According to rev-vdW-DF2, iPr-dad adsorbed on Al-terminated NiAl(100) (iPr-dad: 1,4-diisopropyl-1,4-diazabutadiene) has a smallest bond length between N of the adsorbate and Al of the surface of 2.04 Å, a smallest bond length between C of the adsorbate and Al of the surface of 2.02 Å, a maximum C-C bond length within the adsorbate of 1.56 Å and a r$_{max}$(C–N), adsorbate-internal bonds of 1.56 Å.

At the rev-vdW-DF2 level, CH$_3$CH$_2$CH$_2$N(CH$_3$)CH$_3$ adsorbed on the (10$\bar{1}$1) facet of Ni$_2$Al$_3$ with Al as the terminating layer shows a smallest bond length between N of the adsorbate and Al of the surface of 2.22 Å, a d_C–C of the adsorbed species of 1.53 Å and a r$_{max}$(C–N), adsorbate-internal bonds of 1.50 Å.

According to r2SCAN+rVV10, atomic N adsorbed on AlN(10-10), with one F on each top Al and one H on each top N (coverage 1.08 per nm²) (remark: a bond of the surface opens) has a shortest N_ads–Al_surf bond distance of 1.92 Å and a shortest bond length between adsorbate N and surface N of 1.39 Å.